Calculated properties

compound  space group  method  result
CoTaTe4  Pmn21  r2SCAN+rVV10  bulk elastic modulus 37 GPa
Mg29Ga2Te32  P-42m  r2SCAN+rVV10  magnetic moment per atom 0.00 μ_B/atom
Cu3ZnInSnO6  C2  HSE06  theoretical smallest direct gap 1.83 eV; theoretical electronic band gap Eg with SOC included 1.83 eV; crystallographic density Dx 6.28 g/cm³; decomposition energy (negative if stable) 8 meV/atom
Mg16Cd7SnSe8S16  Pm  HSEsol  theoretical band gap Eg 1.89 eV
W2Te3Se  P3m1  HSE06  theoretical band gap Eg 1.14 eV
NaYS2  R-3m  r2SCAN+rVV10  crystallographic density Dx 3.27 g/cm³; decomposition energy (negative if stable) -150 meV/atom; crystal binding energy relative to isolated atoms 5.06 eV/atom
Sc3MgCo4Si4  Pm  r2SCAN  formation enthalpy -0.67 eV/atom
Ti9Ta3Sn6C8  Pm  r2SCAN  ⟨γ⟩_Wulff 1.03 J m-2; Wulff area fraction of the main facet family 57 %; flatness of the equilibrium crystal shape 2.43; elongation of the Wulff polyhedron 1; particle sphericity from the Wulff construction 0.75; ΔEf (5 nm particle) -0.605 eV/atom